DFT results

Q: What does MACE-MPA-0 (machine-learned potential) give for ordered ZnS0.4Se0.6 [Imm2, no. 44] (+1.2% uniaxial strain along [010])?
A: The E_strained − E_unstrained is 0.759 meV per atom and the uniaxial tensile stress (negative in compression) is 0.905 GPa.

Task: estimate the rev-vdW-DF2 result for TlTeS [P1] (+1.5% biaxial strain in the (001) plane).
Answer: E_strained − E_unstrained 1.127 meV per atom and average in-plane stress (tensile positive) 0.359 GPa

Task: estimate the PBEsol result for ordered In0.5Al0.5Sb [P3m1, no. 156] (+4.5% biaxial strain in the (11-20) plane).
Answer: E_strained − E_unstrained 35.15 meV per atom and average in-plane stress (tensile positive) 3.826 GPa

Task: estimate the r²SCAN result for MgFeNi2C [P4/mmm, no. 123] (-1.5% uniaxial strain along [100], other dimensions held) (remark: doubtful).
Answer: E_strained − E_unstrained 2.498 meV per atom and uniaxial tensile stress (negative in compression) -5.045 GPa